{"compound": "dissociative attachment of a free electron to PO2I (gas phase, products PO2⁻ and I)", "method": "ωB97M-V//ωB97X-D3(BJ)", "remark": "not checked against measurements", "thermochemical threshold energy at 0 K [eV]": -1.32}
{"compound": "Σ35 (513)[11-2] symmetric tilt grain boundary in L12 Al3Sc", "method": "LAK + Landauer transport", "remark": "the same calculation in r2SCAN missed its lab check on pure metals' clean boundaries", "specific resistance [fΩ m²]": 2.02, "mean electron reflection probability [%]": 53.5, "Landauer conductance per area [×10¹⁵ S/m²]": 0.2651}